[HSE06] Fe2BiCaO6 (I4mm, tetragonal): sizes of the largest moments within atomic spheres (Fe) = 3.58 μB
[HSE06] FeTl2Br2F2 (C2/m, monoclinic): sizes of the largest moments within atomic spheres (Fe) = 3.34 μB
[HSE06] AgPdBr5 (C2/c): sizes of the largest moments within atomic spheres (Ag) = 0.27 μB, sizes of the largest moments within atomic spheres (Br) = 0.22 μB
[HSE06] La2NSe (R3m, rhombohedral): sizes of the largest moments within atomic spheres (La) = 0.18 μB
[HSE06] SnTiSe2 (P-6m2, hexagonal): sizes of the largest moments within atomic spheres (Ti) = 0.56 μB
[HSE06] CuBrCl4 (C2/c): sizes of the largest moments within atomic spheres (Cu) = 0.82 μB, sizes of the largest moments within atomic spheres (Cl) = 0.29 μB
[HSE06] Ag3As2O8 (P21/c, monoclinic): sizes of the largest moments within atomic spheres (Ag) = 0.51 μB, sizes of the largest moments within atomic spheres (O) = 0.12 μB
[HSE06] Os2NBr8 (C2/m, monoclinic): sizes of the largest moments within atomic spheres (Os) = 0.39 μB, sizes of the largest moments within atomic spheres (Br) = 0.15 μB, sizes of the largest moments within atomic spheres (N) = 0.13 μB
[HSE06] Cs4MnAs2Cl12 (R-3m): sizes of the largest moments within atomic spheres (Mn) = 4.46 μB
[HSE06] Cr3TlO8 (C2/m, monoclinic): sizes of the largest moments within atomic spheres (Cr) = 2.36 μB
[HSE06] WNbSe4 (P-6m2, hexagonal): sizes of the largest moments within atomic spheres (Nb) = 0.55 μB
[HSE06] FeLiSi2O6 clinopyroxene (P21/c, monoclinic): sizes of the largest moments within atomic spheres (Fe) = 4.01 μB, sizes of the largest moments within atomic spheres (O) = 0.12 μB
[HSE06] HgMgLiF6 (C2/c, monoclinic): sizes of the largest moments within atomic spheres (Hg) = 0.37 μB, sizes of the largest moments within atomic spheres (F) = 0.16 μB
[HSE06] AlPdAg2F6 (P-1, triclinic): sizes of the largest moments within atomic spheres (Pd) = 0.81 μB
[HSE06] ScPtF6 (P-1, triclinic): sizes of the largest moments within atomic spheres (Pt) = 0.57 μB
[HSE06] CuCd2(AsO4)2 (P-1): sizes of the largest moments within atomic spheres (Cu) = 0.76 μB
[HSE06] Hf2BaF11 (Ibam, orthorhombic): sizes of the largest moments within atomic spheres (F) = 0.16 μB
[HSE06] RuNiP4 (P2/m, monoclinic): sizes of the largest moments within atomic spheres (Ru) = 0.33 μB
[HSE06] Mg14MnCrO16 (Pmmm): sizes of the largest moments within atomic spheres (Mn) = 4.15 μB, sizes of the largest moments within atomic spheres (Cr) = 3.13 μB
[HSE06] In4MnCaO8 (R3m, rhombohedral): sizes of the largest moments within atomic spheres (Mn) = 4.24 μB
[HSE06] Cu2Sr3O4F2 (I4/mmm, tetragonal): sizes of the largest moments within atomic spheres (Cu) = 0.66 μB
[HSE06] Fe2Ca3O7 (Cmc21, orthorhombic): sizes of the largest moments within atomic spheres (Fe) = 3.49 μB
[HSE06] CuHPO4 (R-3, rhombohedral): sizes of the largest moments within atomic spheres (Cu) = 0.78 μB
[HSE06] ScMn3Bi4O12 (C2, monoclinic): sizes of the largest moments within atomic spheres (Mn) = 3.36 μB